DFT results

PET-OMAD-S (machine-learned potential) predicts that PdV2S2Se4 (space group C2/m, #12) (remark: doubtful: it includes the strain energy of another functional's geometry) has a heat of formation of -0.6 eV per atom.

DFT-PBEsol gives intermetallic YRh2Zn4 (001) (space group P4_2/mnm, #136) (film 10.3 angstroms in thickness) a calculated bandgap energy of 0.0 eV.